Simulation summary

With r2SCAN, we obtain for NbS4V2 [P2_1/m, No. 11] a mass per unit volume of 4.07 g/cm³, an energy relative to competing phases of 80 meV atom⁻¹, a cohesive energy of the solid of 5.22 eV per atom and a DOS at EF of 0.29 per eV per atom.

With HSE06, we obtain for NaO3Ru [Pnma, No. 62] a calculated minimum direct energy gap of 1.42 eV.